Calculated properties

PBE run on CoK2H7 (Imm2, orthorhombic) finished: net magnetic moment μ = 0.00 Bohr magnetons per atom
PBE run on BeSiN2 (P3m1) finished: net magnetic moment μ = 0.00 Bohr magnetons per atom
HSE06+D3 run on PbK2O2 (Cm, monoclinic) finished: net magnetic moment μ = 0.00 Bohr magnetons per atom
PBE run on MnNaF4 (P21/c, monoclinic) finished: net magnetic moment μ = 0.67 Bohr magnetons per atom
r²SCAN run on WLaO3N (Ima2, orthorhombic) finished: net magnetic moment μ = 0.00 Bohr magnetons per atom
PBE run on LuRb3Cl6 (P21/c, monoclinic) finished: net magnetic moment μ = 0.00 Bohr magnetons per atom
r²SCAN run on AlZn4SbTe4 (I-4, tetragonal) finished: net magnetic moment μ = 0.00 Bohr magnetons per atom
r²SCAN+rVV10 run on Cs3BP2 (C2/c) finished: net magnetic moment μ = 0.00 Bohr magnetons per atom
r²SCAN run on Co3Se2 (P42/nnm) finished: net magnetic moment μ = 0.00 Bohr magnetons per atom
r²SCAN+U run on V2O3F3 (P1) (remark: the magnetic order is undecided) finished: net magnetic moment μ = 0.12 Bohr magnetons per atom
r²SCAN run on Re2SrN4 (Cmm2, orthorhombic) finished: net magnetic moment μ = 0.00 Bohr magnetons per atom
r²SCANh run on NbBa2TlO6 (Fm-3m, cubic) finished: net magnetic moment μ = 0.00 Bohr magnetons per atom
r²SCAN run on Fe2PbBaO6 (P4/mmm, tetragonal) finished: net magnetic moment μ = 0.80 Bohr magnetons per atom
PBE run on GaTlCs2F6 (Fm-3m, cubic) finished: net magnetic moment μ = 0.00 Bohr magnetons per atom
r²SCAN+rVV10 run on ScYS3 (Pnma, orthorhombic) finished: net magnetic moment μ = 0.00 Bohr magnetons per atom
r²SCAN run on FeAlO4H2 (Pm, monoclinic) finished: net magnetic moment μ = 0.00 Bohr magnetons per atom
PBE run on Ir3La2Si3 (I-4m2, tetragonal) finished: net magnetic moment μ = 0.00 Bohr magnetons per atom
r²SCAN+rVV10 run on Cu3Ce3Sb4 (I-43d, cubic) (remark: the magnetic order is undecided) finished: net magnetic moment μ = 0.30 Bohr magnetons per atom
r²SCAN run on UPdO4 (P21/c, monoclinic) finished: net magnetic moment μ = 0.00 Bohr magnetons per atom
PBE run on ScH2 (Cmce, orthorhombic) finished: net magnetic moment μ = 0.00 Bohr magnetons per atom
r²SCAN run on Ni4CoLa (P6/mmm, hexagonal) finished: net magnetic moment μ = 0.49 Bohr magnetons per atom
HSE06 run on Sc2Se2S (Pmmm, orthorhombic) finished: net magnetic moment μ = 0.00 Bohr magnetons per atom
r²SCAN run on BeMn2Ti2Si (C2/m, monoclinic) finished: net magnetic moment μ = 0.45 Bohr magnetons per atom
r²SCAN+rVV10 run on CrKSe (P4/nmm, tetragonal) finished: net magnetic moment μ = 0.00 Bohr magnetons per atom
LDA run on Bi3Cd2Na3 (Cmcm, orthorhombic) finished: net magnetic moment μ = 0.00 Bohr magnetons per atom
r²SCAN run on AuCuTe2 (Pmm2, orthorhombic) finished: net magnetic moment μ = 0.00 Bohr magnetons per atom
r²SCAN+U run on NiMnF5 (Immm) finished: net magnetic moment μ = 0.00 Bohr magnetons per atom
r²SCAN+rVV10 run on CdCaSb2 (P21/m, monoclinic) finished: net magnetic moment μ = 0.00 Bohr magnetons per atom
r²SCAN run on CoLuSi (Pnma, orthorhombic) finished: net magnetic moment μ = 0.00 Bohr magnetons per atom
r²SCAN run on RbFe(CN)3 (R3m) finished: net magnetic moment μ = 0.00 Bohr magnetons per atom
r²SCAN+rVV10 run on VSnO3 (P4mm, tetragonal) finished: net magnetic moment μ = 0.00 Bohr magnetons per atom
r²SCANh run on Ruddlesden-Popper TiSr2O4 (I4/mmm, tetragonal) finished: net magnetic moment μ = 0.00 Bohr magnetons per atom